Computed values

crystal, system, theory, remark, B-H bond length in the transition state (breaking bond) [angstrom], "abs(ν_imag) at the TS, rigid slab [1/cm]", net atomic Bader charges summed over the adsorbate in the transition state [e], ZPE correction to the forward barrier [eV]
BH₃(ads) → BH₂(ads) + H(ads) on acetylacetonate-covered Mo(110) (2.3 ligands/nm²), "1.75 nm² cell, acac: acetylacetonate", rev-vdW-DF2, "the layer has a lower arrangement that the search missed; the barrier may be too high, as the path starts above the reactants' lowest state", 1.78, 573, -0.91, -0.09